DFT results

## Mg₃Zr₄ in P6₃/m, neutral missing magnesium atom (v_Mg), supercell of 28 atoms, under zirconium-rich conditions
HSE06 results
remark: doubtful: it includes the strain energy of another functional's geometry
ΔE_f: 2.00 eV

## MnTe₂S₆ in C2/m, neutral fluorine at an interstitial site (Fᵢ), 27-atom cell, chemical potentials of the pure elements
HSE06 results
remark: doubtful: it includes the strain energy of another functional's geometry
ΔE_f: -2.11 eV